Calculations on guyanaite (HCrO2) (Pmn21) with r²SCAN (remark: not the ground state) yield an energy of formation of -1.93 eV per atom. As measured, Cr2O3(H2O) (phase not stated) has a formation enthalpy of -358 kcal/mol (298 K).
With MACE-MPA-0 (machine-learned potential), we obtain for La2YLuO6 (Pm) an energy of formation of -3.63 eV per atom.
Calculations on SnZn5S6 (P3m1) with MACE-MPA-0+D3(BJ) (machine-learned potential) yield an energy of formation of -0.76 eV per atom.
Calculations on Ga2NP (P3m1) with PBE+D3(BJ) yield an energy of formation of -0.02 eV per atom.
With rev-vdW-DF2, we obtain for ordered Na0.5Li0.5ScSe2 (P4/mmm) an energy of formation of -1.48 eV per atom.
Calculations on MgCrNiO4 (Pmmn) with PBE+U yield an energy of formation of -2.03 eV per atom.
With LDA, we obtain for Hg3Sb2 (Pn-3m) an energy of formation of 0.23 eV per atom.
With revTPSS, we obtain for Na3AsS4 (sodium tetrathioarsenate) (I-43m) an energy of formation of -0.82 eV per atom.